DFT results

* Ga5AlAs4Sb2 (#156), Bi on the Sb site (BiSb) (next to 4 Ga), site fraction 1/8: PBEsol substitution energy E_sub 0.5 eV